DFT results

With r2SCAN+rVV10, we obtain for a C atom (bonded to H and 2 C, and to Cu of the surface) of intact adsorbed hexafluoroacetylacetone (enol) on bare (100)-oriented copper surface (at a coverage of 0.99/nm²) a d(C–H) of 1.08 angstrom, a smallest bond length d(C–C) of 1.39 angstrom, a largest bond length d(C–C) of 1.47 angstrom, a C–Cu bond length to the surface of 2.24 angstrom and a z coordinate relative to the highest non-hydrogen atom of the slab without adsorbate of 2.2 angstrom.